Formula	Space group	Case	Functional	Result	experiment
cubic ZrBaO<sub>3</sub>	Pm-3m	-	PBE	length of lattice vector a 4.228 Å; calculated density 6.075 g/cc; mean NN distance 2.289 Å; d<sub>min</sub>(Zr–first shell) 2.114 Å; longest center-to-vertex distance in the Zr coordination polyhedron 2.114 Å	a = 4.185 Å (cubic), density 6.26 g/cm³ (cubic, theoretical (X-ray) density)
α-B	R-3m	-0.75% uniaxial strain along [1-100]	r²SCAN	length of lattice vector a 4.875 Å; c 12.52 Å; calculated density 2.496 g/cc; mean NN distance 1.718 Å; d<sub>min</sub>(B–first shell) 1.666 Å; longest center-to-vertex distance in the B coordination polyhedron 2.025 Å	unstrained B (α-rhombohedral, R-3m): a = 4.91, c = 12.57 Å; unstrained B (β-rhombohedral, R-3m): density 2340 kg/m³, or 2.34 g/cm³
Ge<sub>4</sub>Si<sub>5</sub>C<sub>5</sub>	Cm	-3.6% uniaxial strain along [100]	r²SCAN	length of lattice vector a 14.82 Å; b lattice parameter 3.337 Å; c 8.102 Å; calculated density 4.330 g/cc; mean NN distance 1.910 Å; d<sub>min</sub>(Si–first shell) 1.914 Å	-
gadolinium iron oxide GdFeO3	Pm-3m, #221	at a pressure of 20 GPa	PBEsol	length of lattice vector a 3.644 Å; calculated density 8.960 g/cc; mean NN distance 1.973 Å; mean Gd-site bond distance (CN = 12) 2.577 Å	GdFeO3 (perovskite, Pnma) at ambient pressure: density 7.531 g/cm³ (from unit-cell volume)